Simulation summary

single Fe atom adsorbed on Rh(111)
functional: DFT (PBEsol)
shortest distance to an Rh atom at the most stable adsorption site: 2.35 Å
Δz from the clean surface's topmost atom, at the most stable binding site: 1.74 Å
Bader charge at the lowest-energy site: 0.50 e
magnitude of the adatom's Hirshfeld magnetic moment (spin only) at the lowest-energy site: 3.35 μB
hcp versus fcc hollow energy difference, hcp minus fcc: -0.086 eV